DFT results

- amorphous InGaZnO4 (cooled at 270 K/ps), Zn atom (bonded to 4 O at 1.91 to 2.11 Å), defect-free, quenched sample 5: HSE06 on r2SCAN geometries (remark: such values missed their lab check; a learned potential made the glass) electric quadrupole interaction constant C_Q(⁶⁷Zn) 24.6 MHz